First-principles data

According to PET-OMAD-S (machine-learned potential), TiZr2N (No. 194) has an incompressibility of 125 GPa. According to DFT (PBEsol), In2Al2P3Bi (No. 38) has an incompressibility of 62 GPa. At the DFT (PBEsol) level, ZnNiPtHf (No. 216) shows an incompressibility of 184 GPa. At the DFT (PBEsol) level, AlCuIrMg (No. 216) shows an incompressibility of 150 GPa. At the PET-OMat-S (machine-learned potential) level, InGaS2 (Pmn21) (remark: doubtful: it relaxed to a cell whose proportions differ from the given one's by over 8%) shows an incompressibility of 19 GPa. At the MACE-MPA-0+D3(BJ) (machine-learned potential) level, InAlY2O6 (No. 14) shows an incompressibility of 180 GPa. According to DFT (r2SCAN), Pt4Se3S (No. 121) has an incompressibility of 124 GPa. According to hybrid DFT (HSE06), YNbO4 (F-43m) has an incompressibility of 69 GPa. At the SevenNet-l3i5 (machine-learned potential) level, InCd2N (No. 166) shows an incompressibility of 56 GPa. According to DFT (PBEsol), AgBaBr3 (No. 12) has an incompressibility of 23 GPa. At the PET-OMat-S (machine-learned potential) level, SnAg2BeS4 (No. 82) shows an incompressibility of 60 GPa. According to DFT (PBEsol), AuSrO2 (No. 123) has an incompressibility of 112 GPa. According to DFT (PBEsol), KPO3 (No. 160) has an incompressibility of 13 GPa. According to DFT (PBEsol), AgCu5 (No. 216) has an incompressibility of 146 GPa. At the DFT (PBEsol) level, In4P2AsSb (No. 82) shows an incompressibility of 57 GPa. At the DFT (PBEsol) level, Ti2TaNb3 (Cmmm) shows an incompressibility of 154 GPa. At the PET-OMat-S (machine-learned potential) level, Pt4NiAl3 (No. 139) shows an incompressibility of 198 GPa. According to DFT (PBEsol), TaMoGe2Si2 (Amm2) has an incompressibility of 187 GPa. According to PET-OMAD-S (machine-learned potential), Na2Rb2SeTe (No. 99) has an incompressibility of 18 GPa. According to DFT (PBEsol), Sr3AsBr3 (No. 221) has an incompressibility of 33 GPa. At the PET-OMAD-S (machine-learned potential) level, Li4OI2 (No. 139) shows an incompressibility of 28 GPa. According to r2SCAN+rVV10, Nb3TiS5Se3 (No. 156) has an incompressibility of 43 GPa. According to DFT (PBEsol), Pt4Ru2Sc5Zr (No. 139) has an incompressibility of 158 GPa. At the DFT (PBEsol) level, CsZnP (P-6m2) shows an incompressibility of 39 GPa.